DFT results

When an ultrathin sheet of WMoS₃Se (space group Pmn2₁) (2L) is calculated with HSE06+D3, the mean NN distance is 2.404 angstrom, the thickness t measured between outermost atomic centres is 9.637 angstrom and the average spacing between adjacent layers is 6.381 angstrom.